Computed values

Within DFT-PBEsol, yttrium diselenide (Immm, no. 71) is found to have a n(193 nm) of 1.832 and an imaginary refractive index (193 nm) of 2.291.

Pb3SnSeSTe2 (Pm) (2 + 2 superlattice) was studied in DFT-r2SCAN, where its n(193 nm) equals 1.077 and its imaginary refractive index (193 nm) equals 1.632.